crystal	space group	system	functional	remark	surface energy [J/m^2]
BeZn$_3$Se$_4$(11$\bar{2}$0) surface	R3m	film thickness 9.7 Å	vdW-DF3-opt1	doubtful: it includes the strain energy of another functional's geometry	0.49
Nb$_5$Ru$_6$Pd(010) surface	Immm	film thickness 10.1 Å	PBEsol	-	2.63
Au4Sn2Bi3	C2/m	(100) surface, 11.8 Å film	r²SCAN+SOC	doubtful: it includes the strain energy of another functional's geometry	0.49
MgLaPdSi$_2$(100) surface	I$\bar{4}$m2	film thickness 10.4 Å	PET-MAD-S 1.6 (machine-learned potential)	-	1.39
VNi$_5$(100) surface	Cmmm	film thickness 5.2 Å	MEAM (force field)	-	2.12
Y$_2$Pd$_2$Al(100) surface	P4/mbm	film thickness 11.1 Å	PBEsol	-	1.49
NiAl$_4$(110) surface	I4/mmm	film thickness 7.8 Å	MACE-MPA-0 (machine-learned potential)	-	1.14
In2BiO5	C2/c	(100) surface, 10.3 Å film	HSEsol+SOC	doubtful: it includes the strain energy of another functional's geometry	1.18
BiSO$_3$F(010) surface	P2$_1$/m	film thickness 3.5 Å	r2SCAN	-	0.38
MoO$_2$(311) surface	Fm$\bar{3}$m	film thickness 8.9 Å	r²SCAN+SOC	doubtful: it includes the strain energy of another functional's geometry	2.15
Bi₂CuY	#129	(100)-oriented surface, 4.5 Å thick	N12	doubtful: it includes the strain energy of another functional's geometry	0.63
ordered Ga$_{1.5}$Al$_{0.5}$NAs(010) surface	Cm	film thickness 3.5 Å	r²SCAN+SOC	doubtful: it includes the strain energy of another functional's geometry	0.12
HfMoSi$_4$(110) surface	P4/mmm	film thickness 4.5 Å	HSE06	doubtful: it includes the strain energy of another functional's geometry	1.88
AuIn$_2$SnBi(11$\bar{2}$0) surface	P3m1	film thickness 6.8 Å	HSE06	doubtful: it includes the strain energy of another functional's geometry	0.42
VNbO$_4$(100) surface	Cmm2	film thickness 9.9 Å	HISS	doubtful: it includes the strain energy of another functional's geometry	1.66
SrZn$_2$As$_2$(101) surface	I4/mmm	film thickness 11.5 Å	HSE06	-	0.54
Co$_4$Pt$_5$Ni(110) surface	P4/mmm	film thickness 7.5 Å	EAM (force field)	-	2.54
Ca$_3$WN$_3$(0001) surface	P6$_3$/m	film thickness 10.0 Å	PET-MAD-S 1.6 (machine-learned potential)	-	0.79
Ba$_4$SiCl$_4$(001) surface	C2/m	film thickness 9.7 Å	PBEsol	-	0.12
AgBiSTe	P4/nmm	(100) surface, 11.7 Å film	r2SCAN	-	0.20
Ba2CaAg2S4	C2/m	(010) surface, 6.1 Å film	MACE-MPA-0 (machine-learned potential)	-	0.79
Mg$_5$Rh$_6$Sn(010) surface	Cmmm	film thickness 19.7 Å	vdW-DF-cx	doubtful: it includes the strain energy of another functional's geometry	1.92
Sr$_2$NiH$_5$(100) surface	I4mm	film thickness 7.8 Å	optB88-vdW	doubtful: it includes the strain energy of another functional's geometry	0.94
cubic Ca$_2$Sn(111) surface	-	film thickness 8.6 Å	PBEsol+D3(BJ)	doubtful: it includes the strain energy of another functional's geometry	0.75